Computed values

According to r2SCAN+rVV10 shifted to the HSE06 gap, C12H12CoN10O10S2 (space group P-1) has a direct-transition absorption onset at α = 1 × 10⁴ cm⁻¹ of 5.38 eV, a computed absorption onset relative to the band gap of 1.14 eV, a direct-transition absorption onset at α = 10 × 10⁴ cm⁻¹ of 6.70 eV, an optical absorption coefficient for vertical transitions at a wavelength of 589 nm of 0.00 per μm and an ideal PCE at 0.5 μm absorber thickness (direct transitions only) of 0.0 %.

According to r2SCAN+rVV10 shifted to the HSE06 gap, monoclinic BaB2Se4 (space group Cc) has a direct-transition absorption onset at α = 1 × 10⁴ cm⁻¹ of 3.06 eV, a computed absorption onset relative to the band gap of 0.14 eV, a direct-transition absorption onset at α = 10 × 10⁴ cm⁻¹ of 3.57 eV, an optical absorption coefficient for vertical transitions at a wavelength of 589 nm of 0.00 per μm and an ideal PCE at 0.5 μm absorber thickness (direct transitions only) of 3.7 %.

According to r2SCAN+rVV10 shifted to the HSE06 gap, monoclinic Sr3In2Cl8 (space group C2/m) has a direct-transition absorption onset at α = 1 × 10⁴ cm⁻¹ of 4.66 eV, a computed absorption onset relative to the band gap of 0.27 eV, a direct-transition absorption onset at α = 10 × 10⁴ cm⁻¹ of 4.93 eV, an optical absorption coefficient for vertical transitions at a wavelength of 589 nm of 0.00 per μm and an ideal PCE at 0.5 μm absorber thickness (direct transitions only) of 0.0 %.

At the r2SCAN shifted to the HSE06 gap level, MgInGaO4 (space group Imma) shows a direct-transition absorption onset at α = 1 × 10⁴ cm⁻¹ of 3.99 eV, a computed absorption onset relative to the band gap of 0.31 eV, a direct-transition absorption onset at α = 10 × 10⁴ cm⁻¹ of 4.83 eV, an optical absorption coefficient for vertical transitions at a wavelength of 589 nm of 0.00 per μm and an ideal PCE at 0.5 μm absorber thickness (direct transitions only) of 0.0 %.